First-principles data

According to DFT (r2SCAN), a (112)-oriented surface of N2NaSb (space group I-42d) (remark: may be polar) has a surface energy of 1.61 J/m².